crystal & space group & case & theory & remark & result \\
\hline
gaseous Fe(CO)(NO) & - & name: carbonyl(nitrosyl)iron & binary-encounter-Bethe (BEB) theory on Hartree-Fock orbitals with an ωB97M-V threshold & not checked against measurements; its ionization threshold is unsure; Hartree-Fock's electronic state may differ from DFT's; spin-contaminated & total electron-impact ionization cross section at 50 eV 7.17 Å²; total electron-impact ionization cross section at 70 eV 8.06 Å²; total electron-impact ionization cross section at 100 eV 8.36 Å²; total electron-impact ionization cross section at 200 eV 7.40 Å²; total electron-impact ionization cross section at 500 eV 4.81 Å²; total electron-impact ionization cross section at 1000 eV 3.06 Å² \\
non-crystalline In-Zn oxide of metal composition In:Zn = 1:3 & - & O atom (bonded to 2 In and 1 Zn; to 2 In and 2 Zn without the defect; 2.30 Å from the defect) at an O vacancy holding two H (charge +2; as one H on metal and a hydroxyl; the missing O was bonded to 3 In and 1 Zn; nearest metals Zn at 2.1 Å, In at 2.1 Å, In at 2.2 Å, In at 2.7 Å and Zn at 2.8 Å) & DFT (r2SCAN) & not checked against measurements; a learned potential made the glass; without the cell's charged background, about 0.2 eV higher per unit of positive charge; with the core hole its sign may differ & initial-state O 1s binding-energy shift (relative to its element's mean in the defect-free film) 0.23 eV; initial-state O 1s binding-energy shift (relative to the same atom without the defect) 0.06 eV \\
a-SiO₂ with OH coverage of 4.1 nm⁻² & - & Cl atom (in Cl2Ta; bonded to Ta; accepting an H bond from O) of the adsorbed product of the step O-H* + (O)2TaCl3* → (O)3TaCl2* + HCl (earlier: TaCl5 binds at O-H and loses Cl as HCl, then the grafted group loses Cl as HCl to another O-H), surface coverage 0.69 nm⁻² & r2SCAN+rVV10 & one small patch, and a learned potential made the glass; the surface is metastable, as it has a lower form; the product may have lower forms & bond length Cl-Ta 2.38 Å; hydrogen-bond length from H to its acceptor (accepted from O) 2.11 Å; height above the adsorbate-free surface's top heavy atom 1.4 Å \\
aqueous-phase hydrolysis of the Si-N linkage by H₃O⁺ in the Si(NH₂)₃-N(CH₃)SiH₃ cluster representing SiCN & - & microsolvated by 3 extra waters, 1 mol/L etchant, associative route & r2SCAN-D4/SMD//B3LYP-D4 & this method missed its lab check; in ωB97M-V/SMD it lies below a neighboring minimum, so is no barrier from that side & Gibbs energy of the fifth transition state relative to the separated reactants (H transfer, 25 °C) -75.5 kJ/mol \\
Ni(CH3N(CH3)CH2C(CH3)O)(dmap) adsorbed on Ni-terminated δ-Ni2Si(100) (axes b < a < c) & - & dmap: 1-dimethylamino-2-propoxide & RPBE//rev-vdW-DF2 & the same calculation in rev-vdW-DF2 missed its lab check & formation energy (against Ni(s), CH4(g), H2O(g), NH3(g) and H2(g)) 12.14 eV \\
reduced-density amorphous InGaZnO₄ (ρ = 4.75 g cm⁻³) & - & In atom (with a share of the trapped electrons; neighbours O at 2.13, 2.13 and 2.22 Å; nearest metal Zn at 2.64 Å; 1.95 Å from the defect) at an O vacancy holding one H (charge -1; as H on metal; the missing O was bonded to 1 In, 1 Ga and 1 Zn; nearest metals In at 2.0 Å, Zn at 2.0 Å, Ga at 2.0 Å, Ga at 3.0 Å and Zn at 3.7 Å) & HSE06 ΔSCF on r2SCAN geometries & not checked against measurements; a learned potential made the glass; it may ionize in a larger cell; metals trap two of the electrons, and in HSE06 such forms are almost never as stable as charge +1; without the cell's charged background, about 0.2 eV higher per unit of positive charge & core-level In 3d binding-energy shift (relative to its element's mean in the defect-free film) -1.31 eV \\
gas-phase dissociative ionization e⁻ + BMeI → BMe⁺ + I + 2 e⁻ & - & - & B2GP-PLYP-D3(BJ)//ωB97X-D3(BJ) & not checked against measurements & thermochemical threshold energy at 0 K 11.14 eV \\
unpassivated Ru(0001) surface & - & reaction F* + H* → HF (ligand's removal by adsorbed hydrogen; following HF → F* + H*), in-plane supercell area 1.01 nm² & RPBE//r2SCAN+rVV10 & not checked against measurements & activation barrier 1.05 eV; reverse barrier (from the adsorbed products) 0.47 eV \\
4H-SiC & P63mc & Cu on C's site, 4H polytype, quasi-cubic (k) C site, neutral, 3 unpaired electrons & DFT (PBEsol) & its small supercell probably lowers the symmetry; from a small supercell, whose images affect the defect strongly & distance from Cu to Si (the 4 nearest Si) 2.12 Å; stretching force constant between Cu and Si (the 4 nearest Si) 12.5 eV/Å² \\
O₃ on the chlorinated monoclinic HfO₂(1̄11) slab, terminal Cl at 2.3 nm⁻² and bridging Cl at 6.9 nm⁻² & - & coverage 0.76 per nm², reacted: split into O2Cl (with Cl from the surface, unbound) and O (on Hf), 1 O-O bond opened & ωB97M-V//r2SCAN+rVV10 & not checked against measurements; other products may be lower & reactive adsorption energy from the gas (negative if exothermic) 0.13 eV \\
α-Al2O3 & R-3c & interstitial C, charge +4, no free-carrier scattering, 1e20 defects/cm³ & PBEsol (partly with r2SCAN force constants) + T-matrix and Boltzmann transport & the same calculation in r2SCAN missed its lab check on dopants that give free carriers; the defect's scattering is probably a little low & lattice thermal conductivity at 300 K (perpendicular to c) 27.5 W/(m K); lattice thermal conductivity at 300 K (along c) 27.2 W/(m K) \\
reaction Al(C2H5)(acac)* → Al(C2H5)* + acac* on Al-terminated θ-CuAl2(001) & - & acac: acetylacetonate & harmonic transition-state theory on r2SCAN+rVV10//rev-vdW-DF2 & the same calculation in rev-vdW-DF2 missed its lab check on barriers; the surface itself rearranges; DFT didn't follow the whole path & log10 of the backward rate constant in s⁻¹ (300 °C, per site at unit coverages) 7.3 \\